Calculated properties

At the r2SCAN+rVV10 level, polar orthorhombic (Pca21) ZrO2 (in-plane lattice fixed to the polar phase's (001) plane at +1% biaxial strain, most stable orientation of this phase) shows an effective CN of Zr of 6.7, an average bond distance of Zr to its bonded neighbors of 2.151 Å, an effective CN of O of 3.4 and an average bond distance of O to its bonded neighbors of 2.150 Å.